Si: the Si(001) surface with 1 Ge, 4 O and 1 H added, and 1 Si removed, structure e1574b by DFT-r2SCAN → ΔE vs. initial structure -5.79 eV
ClNi2Sc2 (R-3m) by DFT-r2SCAN → magnetization M 0.00 Bohr magnetons per atom
Al3InP2As2/Si2Ge5Sn (cation first, ε = −1.6% in Si2Ge5Sn) by our DFT code (r²SCAN) (remark: positive if it keeps its carrier in the second material) → valence band offset 1.30 eV
Hg primary knock-on atom in GaAs strained by −2.5% by PBEsol Born-Oppenheimer dynamics → threshold displacement energy (TDE) 6.12 eV
F16IrLi4O8Re3 (Pmm2) by DFT-HSE06 → calculated band gap 2.53 eV
Cl4LiTl (P21/c) by r²SCAN+rVV10 → ΔH_f -1.32 eV/atom
As2CsNbRh5 (P4/mmm), (001) slab by DFT-PBE → vacuum work function 1.17 eV
Ga4Nb5 (P63/mcm), (10-12) slab by DFT-r2SCAN → surface formation energy 2.18 J m⁻²
Al2F3H3 (P1) by DFT-r2SCAN → density ρ 2.40 g/cm^3, atomisation energy per atom 4.03 eV/atom
CuGa3Lu (I-4m2) by DFT-r2SCAN → calculated band gap 0.00 eV
lithium-doped SnS with a dopant concentration of 10^17.5 cm⁻³, grown at 450 °C and anion share 1 by our DFT code (r²SCAN) → log10 p (cm^-3) 19.92, log₁₀ of the charge carried by compensating defects in e per cm³ 12.23, supersaturation Δμ -0.565 eV
B2Lu3Ni7 (P63/mmc) by DFT-r2SCAN → atomic volume 12.6 Å³/atom
TiN on 9 monolayers of AlN on +0%-strained GaN with indium in atomic plane 4 of the channel by DFT-PBEsol (remark: planes in order from the GaN) → sheet density 19.9 10¹²/cm², mean height of the potential barrier 1.80 eV, smallest buckling of any nitride plane 0.56 Å, electron gas depth 7.64 Å, subband spacing 0.999 eV
Ga2AsSb/InAs (cation first, ε = +0.6% in InAs) by DFT-PBEsol → magnitude of the barrier strain 4.04 %
LaOsTc3Th (C2/m) by DFT-PBE → density ρ 12.13 g/cm^3, atomisation energy per atom 6.68 eV/atom, density of states at the Fermi level 1.11 per eV per atom
IrNiTb2 (Pmc21) by DFT-r2SCAN → ΔH_f -0.68 eV/atom
Be2CuFO2 (Cmc21) by DFT-r2SCAN → magnetization M 0.00 Bohr magnetons per atom
Nb3Si3Ti2 (P63/mcm) by DFT-r2SCAN → atomic volume 15.6 Å³/atom
cadmium-doped GaAs with a dopant concentration of 10^18.2 cm⁻³, grown at 800 °C and anion share 0.3 by VASP (PBEsol with hybrid band edges) → log10 p (cm^-3) 18.09, log₁₀ of the charge carried by compensating defects in e per cm³ 13.39, supersaturation Δμ -0.114 eV
2H-BAs drift region with a thickness of 20 µm and a doping level of 3.7 × 10¹⁵ cm⁻³ by Quantum ESPRESSO (PBE) (remark: an upper limit) → common logarithm of the tunnelling current at the onset of breakdown -20 A/cm²
CsCd (R-3m) by optB86b-vdW → atomic volume 53.9 Å³/atom
IK3Sb (C2/m) by r²SCAN+rVV10 → ΔH_f -0.94 eV/atom
O3-NaCoO2 (R-3m), (10-11) surface, no spin by r²SCAN+rVV10 → surface formation energy 1.84 J m⁻²
matlockite (ClFPb), (001) slab by HSE06, with the vacuum from r²SCAN+rVV10 → IP_HSE06 8.13 eV, HSE06 electron affinity of the most stable surface 3.58 eV